DFT results

r²SCAN+rVV10 run on chromium phosphorus tetrasulfide (C2/m) finished: calculated density = 2.89 g/cm^3, energy relative to competing phases = -61 meV per atom, cohesion energy = 3.89 eV atom⁻¹; vs expt.: CrPS4 (C2): density 2.88 g/cm³ (directly measured density)
r²SCAN+D4 run on HfSeS2 (Pm) finished: calculated density = 6.18 g/cm^3, energy relative to competing phases = 33 meV per atom